Relaxed structures from a DFT study of these cases:
- Ag migration by the vacancy mechanism in Ag (Fm-3m)
- a neutral Ag vacancy in Ag (Fm-3m)

They can include metastable forms and reference structures, such as a clean host or a free molecule. Learned potentials proposed many of the starting structures, and made any amorphous part.

The perfect supercell (Ag108), relaxed in r2SCAN:
108
Lattice="0 -12.3139 0 -12.3139 0 0 0 0 -12.3139" pbc="T T T"
Ag -2.058 -6.157 -12.313
Ag -8.216 -10.261 -10.263
Ag -4.109 -10.263 -10.262
Ag -0.006 -10.262 -10.261
Ag -10.268 -8.209 -10.261
Ag -6.161 -8.211 -10.262
Ag -2.058 -8.209 -10.26
Ag -8.215 -6.159 -10.261
Ag -4.11 -6.157 -10.261
Ag -0.006 -6.157 -10.26
Ag -10.268 -4.106 -10.261
Ag -6.164 -4.106 -10.261
Ag -2.059 -4.105 -10.259
Ag -8.216 -2.053 -10.262
Ag -4.111 -2.053 -10.261
Ag -0.007 -2.054 -10.26
Ag -10.268 -0.001 -10.262
Ag -6.163 0 -10.262
Ag -2.058 -0.002 -10.261
Ag -10.268 -10.261 -8.209
Ag -6.162 -10.263 -8.21
Ag -2.058 -10.263 -8.209
Ag -8.214 -8.211 -8.21
Ag -4.111 -8.211 -8.209
Ag -0.006 -8.21 -8.208
Ag -10.268 -6.158 -8.208
Ag -6.163 -6.159 -8.21
Ag -2.059 -6.157 -8.208
Ag -8.216 -4.106 -8.21
Ag -4.112 -4.104 -8.208
Ag -0.007 -4.105 -8.207
Ag -10.267 -2.053 -8.209
Ag -6.164 -2.053 -8.21
Ag -2.059 -2.053 -8.208
Ag -8.216 0 -8.21
Ag -4.111 -0.001 -8.209
Ag -0.005 -0.001 -8.209
Ag -8.215 -10.262 -6.157
Ag -4.11 -10.263 -6.157
Ag -0.006 -10.263 -6.157
Ag -10.268 -8.21 -6.157
Ag -6.163 -8.211 -6.156
Ag -2.059 -8.21 -6.157
Ag -8.215 -6.158 -6.157
Ag -4.111 -6.158 -6.157
Ag -0.007 -6.158 -6.156
Ag -10.267 -4.106 -6.156
Ag -6.164 -4.106 -6.157
Ag -2.059 -4.105 -6.156
Ag -8.215 -2.053 -6.157
Ag -4.112 -2.052 -6.157
Ag -0.004 -2.053 -6.157
Ag -10.266 0 -6.157
Ag -6.164 0 -6.156
Ag -2.058 -0.001 -6.156
Ag -10.266 -10.262 -4.104
Ag -6.163 -10.263 -4.104
Ag -2.057 -10.263 -4.104
Ag -8.215 -8.21 -4.104
Ag -4.11 -8.212 -4.104
Ag -0.006 -8.21 -4.105
Ag -10.268 -6.158 -4.104
Ag -6.161 -6.159 -4.105
Ag -2.059 -6.158 -4.105
Ag -8.214 -4.106 -4.105
Ag -4.111 -4.105 -4.105
Ag -0.006 -4.105 -4.105
Ag -10.266 -2.054 -4.104
Ag -6.164 -2.053 -4.105
Ag -2.058 -2.053 -4.105
Ag -8.215 -0.001 -4.103
Ag -4.11 -0.001 -4.104
Ag -0.004 -0.001 -4.104
Ag -8.215 -10.261 -2.051
Ag -4.11 -10.264 -2.051
Ag -0.005 -10.262 -2.053
Ag -10.268 -8.209 -2.052
Ag -6.162 -8.21 -2.052
Ag -2.057 -8.211 -2.052
Ag -8.214 -6.158 -2.052
Ag -4.109 -6.158 -2.052
Ag -0.007 -6.157 -2.052
Ag -10.268 -4.106 -2.053
Ag -6.162 -4.106 -2.052
Ag -2.059 -4.105 -2.053
Ag -8.214 -2.055 -2.051
Ag -4.111 -2.053 -2.053
Ag -0.005 -2.054 -2.053
Ag -10.267 -0.002 -2.052
Ag -6.163 -0.001 -2.051
Ag -2.057 -0.002 -2.052
Ag -10.268 -10.262 0
Ag -6.162 -10.262 0
Ag -2.057 -10.263 0
Ag -8.216 -8.209 0
Ag -4.109 -8.21 0
Ag -0.007 -8.21 0.001
Ag -10.269 -6.158 0
Ag -6.162 -6.158 0
Ag -8.216 -4.106 0
Ag -4.11 -4.105 0.001
Ag -0.007 -4.105 0
Ag -10.268 -2.054 0
Ag -6.162 -2.054 0.001
Ag -2.058 -2.053 0
Ag -8.215 -0.001 0
Ag -4.11 -0.002 0
Ag -0.005 -0.001 0
